First-principles data

Ga vacancy near the interface of Al2O3 on the Ga-terminated surface of GaAs(001), 0.1 Å into the GaAs from interface 1, the upper cation-terminated (001) face of GaAs against Al2O3, at a site bonded to 2 As + 3 O by r2SCAN (remark: one site in one model; includes a wider rearrangement of the stack; not converged with the cell's size; the same calculation in HSE06 missed its lab check) -> thermodynamic charge transition level ε(-1/-3) referenced to the GaAs valence band maximum 0.48 eV